Task: estimate the DFT (r2SCAN) result for the (C$_{\mathrm{i}}$ + C$_{\mathrm{i}}$) complex in 4H-SiC (4H phase, q = 0, C lattice site with 4 C–Si distances of 1.88–1.90 Å).
Answer: 2-atom average of the C net atomic charge (Bader) at 2.7 Å from the defect center -2.73 e, 2-atom average of the C net atomic charge (Bader) at 3.0 Å from the defect center -2.78 e, 2-atom average of the Si net atomic charge (Bader) at 3.1 Å from the defect center 2.75 e, Bader partial charge q on one silicon atom lying 3.5 Å from the defect center 2.73 e and Bader partial charge q on one carbon atom lying 3.7 Å from the defect center -2.75 e

Task: estimate the a mean-field microkinetic model on optB88-vdW//rev-vdW-DF2 (worse than guessing on published processes) result for thermal ALD of NiAl on Al/Ni-terminated NiAl(110) from Ni(acac)2, then Al(CH3)3 (doses: 10 Pa for 2 s then 100 Pa for 10 s, with 5 s purges, acac: acetylacetonate) (remark: this model missed its lab check; the model has no sink for the precursor's carbon, so any that stays limits growth; no growth of NiAl, with solid C favoured; that may be false, as this functional puts deposition too far uphill; not yet steady).
Answer: net growth per cycle (GPC) of Al at 200 °C 0.00 atoms/nm², net growth per cycle (GPC) of Ni at 200 °C 0.12 atoms/nm², net growth per cycle (GPC) of Al at 400 °C 0.21 atoms/nm² and net growth per cycle (GPC) of Ni at 400 °C 0.00 atoms/nm²

Q: What does r²SCAN-D4//ωB97X-D3(BJ) give for the gas-phase dissociation CoMe(CO)4 → Co(CO)4 + CH3 (remark: not checked against measurements; the double hybrid and the other functionals disagree)?
A: The dissociation energy at 0 K is 1.66 eV.

Task: estimate the DFT (r2SCAN) result for the antiphase boundary on (110) in AlSb (F-43m) (under 2% tensile biaxial strain in the plane).
Answer: normal displacement across the fault (positive for expansion) 0.053 Å

Q: What does r²SCAN+SOC + Boltzmann transport with a constant mean free path give for Bi$_2$Tl (#191) (after r2SCAN structural relaxation) (remark: the same calculation in r2SCAN missed its lab check; without dispersion, so weakly bound layers or chains may lie too far apart; the lattice has imaginary phonons at 295 K in one or more functionals; a component's sign depends on the scattering that is assumed)?
A: The weak-field ordinary Hall coefficient at 295 K with the magnetic field along the a axis is -0.250 ×10⁻¹⁰ m³/C, the ordinary weak-field Hall coefficient at 295 K with the field along the c axis (negative for electron-like carriers) is -4.59 ×10⁻¹⁰ m³/C and the directional mean of the ordinary Hall coefficient for ω$_{cτ}$ ≪ 1 at 295 K (R$_H$ < 0 for electrons) is -1.70 ×10⁻¹⁰ m³/C.

Task: estimate the DFT (r2SCAN) result for interstitial F in Ta (Im-3m) (most stable site, F next to 6 Ta).
Answer: nearest F–Ta separation 2.07 Å and d(F–nearest ideal Ta site) 1.65 Å

Q: What does LAK on r²SCAN geometries give for a Ga atom (bonded to 6 O; to 5 O without the defect; 3.55 Å from the defect) at an O vacancy (charge +2; the missing O was bonded to 1 In and 2 Ga; nearest metals In at 1.9 Å, Ga at 2.0 Å, Ga at 2.1 Å, In at 3.3 Å and In at 3.4 Å) in indium gallium oxide (amorphous, 1 In per 2 Ga) (remark: such values missed their lab check; a learned potential made the glass; includes a lasting rearrangement of the glass)?
A: The nuclear quadrupole coupling constant C_Q of ⁷¹Ga is -7.9 MHz.

Task: estimate the r²SCAN with half a core hole result for an O atom (of a hydroxyl; neighbours Ga at 1.90 Å (which has 4 O), Ga at 2.03 Å (5 O); H at 0.978 Å; 0.98 Å from the defect) at interstitial H (charge +1; as a hydroxyl; nearest metals Ga at 2.3 Å, Ga at 2.4 Å, In at 2.6 Å, Ga at 3.0 Å and Ga at 3.0 Å) in amorphous InGaZnO$_4$ generated with a cooling rate of 3 K/ps (spectral broadening 1 eV, measured ZnO peak used as the energy calibration standard) (remark: such values missed their lab check; a learned potential made the glass).
Answer: O K-edge onset energy (σ = 0.25 Mb) 533.93 eV, centre of gravity of the oxygen K-edge X-ray absorption spectrum over 528–548 eV 540.40 eV, O K-edge XAS peak position (1st of 2 peaks) 537.0 eV and hν at the 2nd of 2 O K-edge absorption maxima 540.6 eV

Q: What does rev-vdW-DF2 give for the CCCHCH(O)O/W(110) adsorption system?
A: The shortest interfacial C–W bond, adsorbate C to surface W is 2.02 Å, the shortest interfacial O–W bond, adsorbate O to surface W is 2.13 Å, the r$_{max}$(C–C), adsorbate-internal bonds is 1.50 Å, the length of the longest C-H bond within the adsorbed species is 1.10 Å and the length of the longest C-O bond within the adsorbed species is 1.47 Å.

Task: estimate the DFT (r2SCAN) result for an O atom (bonded to 4 In; 3.72 Å from the defect) at interstitial H (charge +1; as a hydroxyl; nearest metals In at 2.6 Å, In at 2.7 Å, In at 2.7 Å, In at 2.8 Å and In at 3.0 Å) in amorphous In-Zn oxide (In:Zn = 5:1) (remark: not checked against measurements; a learned potential made the glass; without the cell's charged background, about 0.2 eV higher per unit of positive charge; with the core hole its sign may differ).
Answer: O 1s binding energy shift without final-state effects, relative to the O average in the defect-free film 0.11 eV and O 1s binding energy shift without final-state effects, relative to the same atom in the absence of the defect 0.16 eV

Task: estimate the DFT (r2SCAN) result for oxygen interstitial (O_i) in a-In-Ga-Zn-O with In:Ga:Zn = 10:1:1 (charge 0, as a peroxide ion, with O bonded to Ga at 1.87 Å, In at 2.24 Å, and O bonded to In at 2.21 Å, In at 2.30 Å) (remark: a learned potential made the glass).
Answer: d_O–O 1.461 Å, highest harmonic wavenumber of the defect with the host atoms frozen 940 1/cm and mean q$_{Bader}$ of that O -0.71 e

Task: estimate the harmonic transition-state theory on rev-vdW-DF2 result for the reaction CHC* → CH* + C* on Si-terminated Mo5Si3(110) (remark: this method missed its lab check on barriers; the barrier may be far too high, as the path may not begin at the reactant's lowest pose).
Answer: log10 of the forward rate coefficient in s⁻¹ at 200 °C -5.2, log10 of the forward rate coefficient in s⁻¹ at 300 °C -2.1, log10 of the forward rate coefficient in s⁻¹ at 400 °C 0.1 and log₁₀(k_−1/s⁻¹), reverse step, per site with θ = 1 for each reacting adsorbate, T = 300 °C 0.8

Task: estimate the rev-vdW-DF2 result for SiF adlayer on the Si-terminated WSi$_2$(112) surface (tetragonal phase) (supercell area of 1.24 nm²) (remark: the surface itself rearranges).
Answer: Φ at 4.8 adsorbates per nm² 5.55 eV, Δq$_{Bader}$ per adsorbate (mean, negative for electron gain) at 4.8 nm⁻² 0.01 e, Φ at 8.0 adsorbates per nm² 6.17 eV, Δq$_{Bader}$ per adsorbate (mean, negative for electron gain) at 8.0 nm⁻² -0.04 e, Φ at 11.3 adsorbates per nm² 6.48 eV and Δq$_{Bader}$ per adsorbate (mean, negative for electron gain) at 11.3 nm⁻² 0.01 e

Q: What does r²SCAN-D4//ωB97X-D3(BJ) give for an intermediate of the gas-phase ligand exchange Ir(Me-amd)(CO)2 + BH3 → IrH(CO)2 + BH2N(C(CH3)(NCH3))(CH3) (singlet, with both the old and the new bonds; Me-amd: N,N'-dimethylacetamidinate) (remark: not checked against measurements)?
A: The enthalpy relative to the separated reactants at 298 K is -237.7 kJ/mol.

Task: estimate the RPBE on rescaled PBEsol geometries result for the (210) AlRu surface (#221) (vicinal of (110), no reconstruction, lowest-energy step termination at mid-range μ in PBEsol, lowest CN = 8 (Al), Al step excess of +0.5 atoms per period over bulk and terrace contributions) (remark: not checked against measurements).
Answer: work function Φ 4.16 eV

Task: estimate the scalar-relativistic LDA result for a pair of neutral V and Rb atoms in vacuum (lowest electronic state found, relative to the separated-atom limit) (remark: not checked against measurements).
Answer: interatomic potential at 0.6 Å 825.7 eV, interatomic potential at 0.7 Å 501.3 eV, interatomic potential at 0.8 Å 309.9 eV, interatomic potential at 0.9 Å 192.5 eV, interatomic potential at 1 Å 123.4 eV and interatomic potential at 1.1 Å 80.18 eV

Task: estimate the PBEsol on HSE06 geometries result for the (C$_{\mathrm{i}}$ + C$_{\mathrm{i}}$) complex in diamond (C) (charge +1, spin 1/2, about C2h symmetry, nucleus: C with 3 C at 1.33 to 1.35 Å, part of the defect and with the most spin, mean of 2 alike) (remark: not a gapped ground state in this method).
Answer: ¹³C Fermi contact term a 5.77 MHz, dipolar ¹³C hyperfine coupling constant T (A∥ = a$_{iso}$ + 2T) 22.6 MHz and Voronoi spin population of the atom 0.184 electrons

Q: What does r²SCAN+rVV10 give for polar orthorhombic (Pca21) Hf$_{0.5}$Zr$_{0.5}$O$_2$ with Sm on 6.25% of the cation sites and compensating vacancies on 1.56% of the O sites (0 GPa, one Hf$_{15}$Zr$_{15}$Sm$_2$O$_{63}$ quasirandom supercell, lowest of the unconstrained ferroelectric switching paths found, 32 formula units) (remark: 4f levels left out)?
A: The volume per cation at the transition state is 34.02 Å3 and the calculated E$_g$ (at the transition state) is 4.18 eV.

Task: estimate the r²SCAN ΔSCF result for a Pt atom (bonded to 12 Pt at 2.71 to 2.83 Å; 4.5 Å into the electrode from the electrode's outer plane) in a stack of a-Al$_2$O$_3$ between platinum (111) contacts (remark: atoms' shifts narrowly missed their lab check; one small model of the interface).
Answer: Pt 4f BE shift vs. the electrode-interior average 0.02 eV

Task: estimate the RPBE//r²SCAN+rVV10 result for the reaction SiH2Cl2(g) → SiH2Cl* + Cl* (dissociative adsorption) at two neighbouring atoms of a step's edge (bare Si and bare Si) on otherwise H-covered Si(001)-2×1 with unrebonded SB steps (4.73 nm² cell) (remark: not checked against measurements).
Answer: adsorption energy of the reactant before it reacts (negative values mean binding) 0.26 eV and overall reaction energy, from the separated reactants to the product -1.38 eV

Q: What does LAK give for fcc Cs (after r2SCAN structural relaxation)?
A: The average Fermi velocity is 6.38 ×10⁵ m/s.

Task: estimate the DFT (r2SCAN) result for a vacant W site in amorphous W$_2$C (averaged over sites) (remark: not checked against measurements; a learned potential made the glass; sites were chosen for an easy hop of the host's atom).
Answer: vacancy migration energy by exchange with an adjacent W atom 0.84 eV

Q: What does transition-state theory on rev-vdW-DF2//r²SCAN+rVV10 give for the reaction O-H* + MoF6 → O-MoF5* + HF at a full inhibitor layer of trimethoxy(propyl)silane (bound by Si(nPr)(OMe)3 + H* → SiC5H13O2* + CH4O; 2.8 per nm²) on amorphous SiO2 with 4.1 OH per nm² (1.45 nm² cell, gas at 10 Pa) (remark: not checked against measurements; one patch of a glass that a learned potential made; the slab has a lower form; with estimated vibrations)?
A: The lg(k/s⁻¹) for the reaction starting from the adsorbed state, 400 °C is -5.4.

Q: What does ωB97M-V//r²SCAN+rVV10 give for benzene adsorbed on hydroxylated monoclinic ZrO2(-111), with 4.5 bridging OH per nm² (adsorbed as the whole molecule, 0.75 per square nanometre) (remark: not checked against measurements)?
A: The energy of adsorption, negative when adsorption is favorable is -0.85 eV.

Q: What does rev-vdW-DF2 give for the reaction IrCl3* + Si(CH3)3* → IrCl2* + SiCl(CH3)3* on Ir(111) (remark: this method puts whole depositions too far uphill; a bond is so stretched that an adsorbate may be little more than its pieces)?
A: The energy change of the surface reaction, each species adsorbed on its own is 0.40 eV.

Q: What does G0W0 from r²SCAN + r²SCAN relaxation energies give for the point defect Zn$_{\mathrm{i}}$ in ordered Sc$_{0.125}$Al$_{0.875}$N (#8) (ordered phase of the alloy) (remark: a lower state may be missing; the host's gap may be too narrow; not converged with the cell's size; not checked against measurements)?
A: The E(0/+2) - E$_{VBM}$ is 4.00 eV.

Q: What does DFT (r2SCAN) give for a primary knock-on oxygen atom in Al$_2$O$_3$ (corundum lattice, primary knock-on atom with 4 bonds to Al, 190-atom simulation cell at 0 K, initial velocity along [-0.2 -0.8 1 -0.17], 61° off the direction of a bond partner, impact parameter 0.9 Å for the Al atom 3.1 Å ahead, one run at a recoil energy of 24.8 eV) (remark: not checked against measurements)?
A: The maximum potential energy along the trajectory relative to the perfect crystal is 19.97 eV.

Task: estimate the r²SCAN-D4//ωB97X-D3(BJ) result for the gas-phase dissociative ionization e⁻ + Te(iPr)2 → Te(iPr)⁺ + iPr + 2 e⁻ (remark: not checked against measurements).
Answer: thermochemical threshold at 0 K 9.84 eV

Task: estimate the optB88-vdW//rev-vdW-DF2 result for an adlayer of atomic C on Si-terminated NbSi2(10-12) (1.53 nm² cell) (remark: not checked against measurements; the surface itself rearranges; at best metastable in rev-vdW-DF2; lies above a mixture of thinner and denser layers in rev-vdW-DF2).
Answer: average formation energy per adsorbate at a coverage of 7.8 nm⁻², relative to gas-phase CH$_4$ and H$_2$ 2.13 eV, average formation energy per adsorbate at a coverage of 9.1 nm⁻², relative to gas-phase CH$_4$ and H$_2$ 2.22 eV and average formation energy per adsorbate at a coverage of 9.8 nm⁻², relative to gas-phase CH$_4$ and H$_2$ 2.22 eV

Q: What does CCSD(T)//ωB97X-D3(BJ) give for the gas-phase formation of MoO(NH$_2$NH)F$_3$ and HF from MoOF$_4$ and N$_2$H$_4$ by protonolysis (remark: the same calculation in ωB97M-V missed its lab check on activation energies; its basis overbinds saddles with such heavy atoms, so the barrier is probably too low)?
A: The 298 K activation enthalpy for the singlet channel measured from the separated-reactant asymptote is -16.0 kJ/mol.

Task: estimate the rev-vdW-DF2 result for the BBr$_3$/Mo(110) adsorption system (remark: some starts fell apart, so it may be short-lived).
Answer: adsorption-induced change in zero-point energy 0.01 eV, net QTAIM charge on the adsorbate -0.13 e, ΔΦ (after minus before adsorption) at one adsorbate per 1.12 nm² -0.64 eV and highest harmonic wavenumber of the adsorbate 797 1/cm

Q: What does rev-vdW-DF2 give for the band of the N-H stretch of NH bonded to two Si (one mode per cell) at the reacting site before the step N-HfCl3* + NH3 → N-HfCl2(NH2)* + HCl (earlier: HfCl4 binds at N-H and loses Cl as HCl) on β-Si3N4(0001) with 6.0 NH2 and 6.0 NH per nm² (1.5 nm² cell)?
A: The bond length averaged over the stretching bonds is 1.024 Å.